DFT results

1. Ni2Al3 in P-3m1, 0.2 at.% excess Al: PBEsol + dilute-defect thermodynamics (remark: the same calculation in r2SCAN missed its lab check on diffusion in compounds; a lower path may exist) Arrhenius activation energy of D⊥c for the Al antisite-vacancy pair at 300 °C, including defect formation and migration 2.36 eV, Arrhenius activation energy of D⊥c for the Ni antisite-vacancy pair at 300 °C, including defect formation and migration 7.25 eV, effective activation energy for divacancy-mediated diffusion in the basal plane at 300 °C (formation + migration) 4.39 eV